Computed values

* CaAl2Ge2 (space group P-3m1): HSE06 (remark: without LO-TO splitting) top optical phonon 326 cm⁻¹
* ordered In0.2Al0.8Sb0.2As0.8 (space group R3m, rhombohedral), +1% biaxial strain in the (11-20) plane: PBEsol (remark: without LO-TO splitting) top optical phonon 365 cm⁻¹